Compound  Space group  System  Theory  Remark  Result
Ni3Si  Pm-3m  H trapped at a vacancy of Ni, H next to 5 Ni  r2SCAN  not checked against measurements  binding energy E_b between the vacancy and the H interstitial (zero-point vibrations omitted, positive if binding is favourable) 0.46 eV; ZPE-corrected binding energy of interstitial hydrogen to the vacancy (positive for attraction) 0.47 eV
W2C  P-31m  H bound to the W vacancy, H with 3 W and 1 C neighbors  r2SCAN  not checked against measurements  binding energy E_b between the vacancy and the H interstitial (zero-point vibrations omitted, positive if binding is favourable) 0.71 eV; ZPE-corrected binding energy of interstitial hydrogen to the vacancy (positive for attraction) 0.62 eV
Mo3Al  Pm-3n  H bound to the Al vacancy, nearest neighbors of H: 3 Mo  r2SCAN  not checked against measurements  binding energy E_b between the vacancy and the H interstitial (zero-point vibrations omitted, positive if binding is favourable) 0.93 eV; ZPE-corrected binding energy of interstitial hydrogen to the vacancy (positive for attraction) 0.98 eV
Cu  Fm-3m  H bound to a monovacancy, nearest neighbors of H: 5 Cu  PBEsol on rescaled r2SCAN geometries  -  binding energy E_b between the vacancy and the H interstitial (zero-point vibrations omitted, positive if binding is favourable) 0.27 eV; H–vacancy binding energy (relative to interstitial H, positive for attraction, with r2SCAN ZPE correction) 0.27 eV
RhAl  Pm-3m  H bound to the Rh vacancy, H with 1 Rh and 4 Al neighbors  RPBE on rescaled r2SCAN geometries  not checked against measurements  binding energy E_b between the vacancy and the H interstitial (zero-point vibrations omitted, positive if binding is favourable) 0.76 eV; H–vacancy binding energy (relative to interstitial H, positive for attraction, with r2SCAN ZPE correction) 0.74 eV
Mo2C  Pbcn  H bound to the C vacancy, nearest neighbors of H: 6 Mo  PBEsol on rescaled r2SCAN geometries  not checked against measurements  binding energy E_b between the vacancy and the H interstitial (zero-point vibrations omitted, positive if binding is favourable) 0.62 eV; H–vacancy binding energy (relative to interstitial H, positive for attraction, with r2SCAN ZPE correction) 0.60 eV
IrAl  Pm-3m  H bound to the Al vacancy, nearest neighbors of H: 2 Ir  r2SCAN+rVV10 on rescaled r2SCAN geometries  not checked against measurements; the real crystal is probably full of vacancies, unlike this ideal one  binding energy E_b between the vacancy and the H interstitial (zero-point vibrations omitted, positive if binding is favourable) 1.04 eV; H–vacancy binding energy (relative to interstitial H, positive for attraction, with r2SCAN ZPE correction) 1.05 eV
WC  P-6m2  H bound to the W vacancy, nearest neighbors of H: 1 C  PBEsol on rescaled r2SCAN geometries  not checked against measurements  binding energy E_b between the vacancy and the H interstitial (zero-point vibrations omitted, positive if binding is favourable) 0.99 eV; H–vacancy binding energy (relative to interstitial H, positive for attraction, with r2SCAN ZPE correction) 1.02 eV
W  Im-3m  H bound to a monovacancy, nearest neighbors of H: 5 W  RPBE on rescaled r2SCAN geometries  it has a very soft mode at the vacancy, so its vibrations are rough  H–vacancy binding energy (relative to interstitial H, positive for attraction, with r2SCAN ZPE correction) 1.33 eV
TiSi2  Fddd  H bound to the Si vacancy, H with 1 Si and 2 Ti neighbors  r2SCAN  not checked against measurements  binding energy E_b between the vacancy and the H interstitial (zero-point vibrations omitted, positive if binding is favourable) 0.76 eV; ZPE-corrected binding energy of interstitial hydrogen to the vacancy (positive for attraction) 0.80 eV
MoN  Pnma  H bound to the Mo vacancy, nearest neighbors of H: 1 N  RPBE on rescaled r2SCAN geometries  not checked against measurements  binding energy E_b between the vacancy and the H interstitial (zero-point vibrations omitted, positive if binding is favourable) 1.46 eV; H–vacancy binding energy (relative to interstitial H, positive for attraction, with r2SCAN ZPE correction) 1.41 eV
Ni3Al  Pm-3m  H bound to the Ni vacancy, nearest neighbors of H: 5 Ni  PBEsol on rescaled r2SCAN geometries  not checked against measurements; run without spin, though r2SCAN would give the crystal moments  binding energy E_b between the vacancy and the H interstitial (zero-point vibrations omitted, positive if binding is favourable) 0.24 eV; H–vacancy binding energy (relative to interstitial H, positive for attraction, with r2SCAN ZPE correction) 0.24 eV
TaC  Fm-3m  H bound to the Ta vacancy, nearest neighbors of H: 1 C  r2SCAN  not checked against measurements  binding energy E_b between the vacancy and the H interstitial (zero-point vibrations omitted, positive if binding is favourable) 1.82 eV; ZPE-corrected binding energy of interstitial hydrogen to the vacancy (positive for attraction) 1.86 eV
TaN  P-6m2  H trapped at a vacancy of Ta, H next to 2 Ta and 4 N  PBEsol on rescaled r2SCAN geometries  not checked against measurements  binding energy E_b between the vacancy and the H interstitial (zero-point vibrations omitted, positive if binding is favourable) 1.24 eV; H–vacancy binding energy (relative to interstitial H, positive for attraction, with r2SCAN ZPE correction) 1.28 eV
MoC  P-6m2  H bound to the C vacancy, H with 6 Mo and 8 C neighbors  r2SCAN+rVV10 on rescaled r2SCAN geometries  not checked against measurements  binding energy E_b between the vacancy and the H interstitial (zero-point vibrations omitted, positive if binding is favourable) 0.60 eV; H–vacancy binding energy (relative to interstitial H, positive for attraction, with r2SCAN ZPE correction) 0.74 eV
VN  P-6m2  H bound to the V vacancy, nearest neighbors of H: 1 N  RPBE on rescaled r2SCAN geometries  not checked against measurements  binding energy E_b between the vacancy and the H interstitial (zero-point vibrations omitted, positive if binding is favourable) 0.54 eV; H–vacancy binding energy (relative to interstitial H, positive for attraction, with r2SCAN ZPE correction) 0.55 eV